{"compound": "PdRhLaSbAs", "space_group": "P4/nmm, #129", "system": "under biaxial strain of -1.5% in the (001) plane", "method": "PET-OMat-S (machine-learned potential)", "energy relative to the unstrained cell [meV/atom]": 4.029, "mean in-plane stress, positive in tension [GPa]": -2.122}
{"compound": "Al2W3Ti2Ta", "space_group": "C2, #5", "method": "PET-OMAD-S (machine-learned potential)", "volume [Å³/atom]": 16}
{"compound": "Ni2Pt2CoRu3", "space_group": "Pmmm, #47", "method": "r2SCAN", "magnetic moment [μB/atom]": 0.9}
{"compound": "Au3V", "space_group": "Pm-3m, #221", "system": "lattice parameters set to VRh3 values", "method": "vdW-DF-C09", "elastic constant C12 [GPa]": 465.6, "elastic constant C44 [GPa]": 123.2, "largest spin moment on one atom [μB]": 2.595, "Poisson's ratio (Hill average)": 0.451}
{"compound": "PtErO2", "space_group": "R-3m, #166", "system": "lattice parameters set to ErNiO2 values", "method": "PBEsol", "mean distance to the nearest neighbour [Å]": 1.990, "mean distance from the Pt site to its 2 nearest neighbours [Å]": 1.925}
{"compound": "MgZnLa2Sn2", "space_group": "Immm", "method": "HSE06", "lowest optical phonon at the zone centre (negative if imaginary) [cm⁻¹]": 37.37}
{"compound": "Al2CuNiCo", "space_group": "P3m1, #156", "system": "at 12 GPa", "method": "EAM (force field)", "volume [Å³/atom]": 13}
{"compound": "Pt3TiSiGe", "space_group": "P-6m2, #187", "method": "MACE-MPA-0 (machine-learned potential)", "formation energy [eV/atom]": -0.4}
{"compound": "RbCaClBr2", "space_group": "Cmcm", "system": "on the lattice of KCaClBr2", "method": "PBEsol", "mean distance to the nearest neighbour [Å]": 2.860, "mean distance from the Rb site to its 8 nearest neighbours [Å]": 3.353}
{"compound": "GaBi5", "space_group": "C2/c", "system": "at 6 GPa", "method": "LDA", "volume [Å³/atom]": 27}
{"compound": "Tl4SrBaO4", "space_group": "P2/m, #10", "method": "r2SCAN", "electron effective mass [m_e]": 0.32}
{"compound": "α-BeCl2", "space_group": "Ibam, #72", "method": "rev-vdW-DF2", "electron effective mass [m_e]": 0.64}
{"compound": "In4Ga3P3As4", "space_group": "R3m", "system": "at 4.5 GPa", "method": "HSE06", "calculated band gap [eV]": 1.1}
{"compound": "Co3RuY2", "space_group": "R-3m, #166", "method": "N12", "magnetic moment [μB/atom]": 0.3}
{"compound": "Fe3Ta2Nb", "space_group": "P4/mmm, #123", "method": "PBEsol", "transverse speed of sound in a polycrystal [km/s]": 2.351, "elastic Debye temperature [K]": 328.0}
{"compound": "InMg2SbO6", "space_group": "R3, #146", "system": "uniaxial strain ε = +2% along [0001]", "method": "PBEsol", "volume [Å³/atom]": 11}
{"compound": "Cr3Ge", "space_group": "Fm-3m", "method": "r2SCAN", "volume [Å³/atom]": 13}
{"compound": "Nb2SnO6", "space_group": "C2/c, #15", "system": "uniaxial strain ε = -1.2% along [100]", "method": "LDA", "calculated smallest direct gap [eV]": 1.812}
{"compound": "Ni7PtCuFe3", "space_group": "Pmmm, #47", "method": "AM05", "remark": "doubtful: it includes the strain energy of another functional's geometry", "formation energy [eV/atom]": -0.1}
{"compound": "Cr3FeS4", "space_group": "I-42m", "system": "on the lattice of Cu3FeS4", "method": "PBEsol", "remark": "doubtful", "density of states within about 0.2 eV of the Fermi level [states/eV per atom]": 0.888, "spin polarisation near the Fermi level [%]": 31.49, "largest spin moment on one atom [μB]": 2.681}
{"compound": "CuRu2Zr3", "space_group": "P4/mmm, #123", "method": "MACE-MPA-0 (machine-learned potential)", "lowest optical phonon at the zone centre (negative if imaginary) [cm⁻¹]": 59.70}
{"compound": "Cd3N2", "space_group": "P-3m1, #164", "method": "r2SCAN", "reflectance at 589 nm [%]": 32.50, "refractive index at 589 nm": 3.361, "extinction coefficient at 589 nm": 0.948, "refractive index at 193 nm": 1.932, "extinction coefficient at 193 nm": 1.311}
{"compound": "Ca2ZrS2Se2", "space_group": "I4/mmm", "method": "N12-SX", "calculated smallest direct gap [eV]": 0.962}
{"compound": "Al3NiRu2", "space_group": "P4/mmm, #123", "system": "ε = +1.6% along [001], all other strain components zero", "method": "MS-B86bl", "density of states within about 0.2 eV of the Fermi level [states/eV per atom]": 0.539, "energy relative to the unstrained cell [meV/atom]": 2.903, "uniaxial stress, positive in tension [GPa]": 5.023}
{"compound": "Pt2Au3", "space_group": "I4/mmm", "method": "OFR2", "density of states within about 0.2 eV of the Fermi level [states/eV per atom]": 0.527}
{"compound": "Al3In3P2N3Sb", "space_group": "Pmm2", "system": "+0.5% biaxial strain in the (100) plane", "method": "HSE06", "density of states within about 0.4 eV of the Fermi level [states/eV per atom]": 0.160}
{"compound": "Os2NpSi2", "space_group": "I4/mmm, #139", "method": "rMS-RPBEl", "volume [Å³/atom]": 16}
{"compound": "ZrMgF6", "space_group": "P4/mmm, #123", "method": "PBE0", "calculated band gap [eV]": 2.6}
{"compound": "ZrTeS2", "space_group": "Pm, #6", "system": "under biaxial strain of +1% in the (001) plane", "method": "rev-vdW-DF2", "volume [Å³/atom]": 24}
{"compound": "FeNbTi3", "space_group": "C2/m, #12", "method": "r2SCAN", "volume [Å³/atom]": 16}
{"compound": "Sn3SiO8", "space_group": "I-42m, #121", "method": "vdW-DF", "volume [Å³/atom]": 12}
{"compound": "GaInNb4C2", "space_group": "P-6m2, #187", "system": "under biaxial strain of -0.8% in the (0001) plane", "method": "r2SCAN", "strain normal to the (0001) plane [%]": 0.708}